Calculated properties

Calculations on a neutral cadmium vacancy (site 2 of 2) in Mg3Cd2HgS6 (space group Cm) (36-atom simulation cell, with respect to the elemental phases) with optB88-vdW (remark: doubtful: it includes the strain energy of another functional's geometry) yield a ΔEf of 4.13 eV.
Calculations on V7Co (space group I4/mmm) with LDA yield a near-Fermi-level density of states (DOS, window half-width ≈ 0.2 eV) of 0.916 states/eV per atom.
Calculations on BaAs2Te2Se6(110) (space group P-1) (4.3-Å-thick slab) with r2SCAN yield a conduction band minimum below the vacuum level of 3.40 eV.
Calculations on a neutral arsenic vacancy (site 1 of 2) in B5P2As2Sb (space group R3m) (30 atoms/cell) with PBEsol (remark: doubtful: the moment doesn't fit the electron count, so bands are partly filled on this k-mesh) yield a net spin magnetization integrated over the cell of 0.847 μ_B and a largest atomic spin magnetic moment of 0.080 μ_B.
With r2SCAN+rVV10, we obtain for AgIn5(110) (space group P4/mmm) (9.2-Å-thick slab) a theoretical band gap of 0.00 eV.
With r2SCAN+SOC, we obtain for Ti4BiN2S(11-20) (space group P-6m2) (8.0-Å-thick slab) (remark: doubtful: it includes the strain energy of another functional's geometry) a surface energy σ of 1.40 J m⁻².
Calculations on Na2NiPbO4 (space group P2/m) with mBJ yield a largest atomic spin magnetic moment of 1.805 μ_B.
Calculations on a neutral gallium vacancy (site 2 of 3) in Ga6PAs5 (space group C2) (36-atom simulation cell, with respect to the elemental phases) with PET-OMAD-S (machine-learned potential) yield a ΔEf of 3.02 eV.
Calculations on IrCoPtAl (space group P4mm) with r2SCAN+rVV10 yield a near-Fermi-level density of states (DOS, window half-width ≈ 0.4 eV) of 0.571 states/eV per atom, a spin polarization ratio near the Fermi energy of -45.57 % and a largest atomic spin magnetic moment of 2.186 μ_B.
With r2SCAN+SOC, we obtain for a neutral aluminum-on-silver antisite in LaAg2Al3 (space group P6/mmm) (36 atoms/cell) a near-Fermi-level density of states (DOS, window half-width ≈ 0.4 eV) of 0.324 states/eV per atom.
Calculations on YMn2Ge2 (space group I4/mmm) with r2SCAN yield a net spin moment of 1.47 μ_B/atom.
Calculations on MoInO4(001) (space group P2_1/c) (3.6-Å-thick slab) with r2SCAN yield a conduction band minimum below the vacuum level of 4.41 eV.
Calculations on aluminum on the mercury site (site 1 of 3) in Hg5Zn2Te7 (space group F222) (1/10 substitution) with HSE06 (remark: doubtful: it includes the strain energy of another functional's geometry) yield an energy of substitution of 0.19 eV.
With HSE06, we obtain for a (010)-oriented film of Sr3Al2Ge2 (~7 Å thick, outermost Al replaced by Ga) (remark: doubtful: this k-mesh is coarse for a metal) a work function of 3.29 eV.
With PBEsol, we obtain for a neutral titanium interstitial in HfTiO4 (space group Pnc2) (24 atoms/cell) a theoretical largest spacing between adjacent energy levels near the Fermi level of 2.638 eV and a theoretical ε(lowest unoccupied) − ε(highest occupied) of 0.000 eV. When HfTiO4 (orthorhombic, Pbcn) is measured, the optical gap is 3.42 eV (film, annealed, indirect allowed transition, XPS Hf:Ti 0.38:0.62, optical absorption).
Calculations on Zr3Ta2WC6 (space group P1) with HSE03 yield a near-Fermi-level density of states (DOS, window half-width ≈ 0.4 eV) of 0.264 states/eV per atom.